Calculated properties

monoclinic Mo2FeAgO8 (P2/c)
functional: r2SCAN+U
lowest optical phonon frequency: 68 1/cm

TlFeMo2O8 (Pnma)
functional: r2SCAN+U
lowest optical phonon frequency: 26 1/cm

trigonal V3K3O8 (P-3m1)
functional: r2SCAN
lowest optical phonon frequency: 63 1/cm

monoclinic V3CaO8 (P2_1/m)
functional: r2SCAN+U
lowest optical phonon frequency: 49 1/cm

tetragonal BaMo4O16P2 (I-42m)
functional: r2SCAN+U
lowest optical phonon frequency: 66 1/cm
maximum zone-center phonon frequency with LO-TO splitting: 1081 1/cm
Reststrahlen band width (Re ε < 0) within 770–1250 cm⁻¹: 87.6 1/cm

Gd2ZrO5 (C2/c)
functional: r2SCAN
lowest optical phonon frequency: 63 1/cm

Co3Al2Si3O12 (Ia-3d)
functional: r2SCAN+U
lowest optical phonon frequency: 85 1/cm